transition-state theory on optB88-vdW//r²SCAN+rVV10 predicts that the reaction MoCl5 → MoCl4* + Cl* at a full inhibitor layer of pyridine (bound by pyridine → pyridine*; 2.5 per nm²) on clean (0001) surface of ruthenium (1.57 nm² periodic slab, gas held at 10 Pa) (remark: not checked against measurements; includes a rearrangement of the surface; the inhibitors move aside, over an unknown barrier; with estimated vibrations) has a log10 kr (reverse reaction, kr in s⁻¹) at 400 °C of 10.3 and a log10 of the reactive sticking coefficient at 400 °C of 0.0.

transition-state theory on rev-vdW-DF2//r²SCAN+rVV10 gives the reaction [C6H3N3]H* + RuO4 → [C6H3N3]ORuO2(OH)* at a full inhibitor layer of benzotriazole (bound by benzotriazole → C6H4N3* + ½ H2; 5.0 per nm²) on TiN(100) (clean surface) (1.78 nm² periodic slab, gas held at 10 Pa) (remark: not checked against measurements; from a constrained structure, not a true saddle; the true top may be higher; with estimated vibrations) a log10 kr (reverse reaction, kr in s⁻¹) at 250 °C of -0.5 and a log10 of the reactive sticking coefficient at 250 °C of -5.8.